Within r2SCAN+rVV10 shifted to the HSE06 gap, SrRbI$_2$Br (P4/mmm, No. 123) is found to have a refractive index at long wavelengths of 1.73, an electronic permittivity of 3.00, a refractive index at 589 nm of 1.77, a birefringence at long wavelengths of 0.023, a birefringence at 589 nm of 0.027 and a Abbe number of 26.
RhF6 (Pnma) was studied in r2SCAN+rVV10 shifted to the HSE06 gap, where its refractive index at long wavelengths equals 2.08, its electronic permittivity equals 4.33, its refractive index at 589 nm equals 2.27, its birefringence at long wavelengths equals 0.019, its birefringence at 589 nm equals 0.041 and its Abbe number equals 5.6.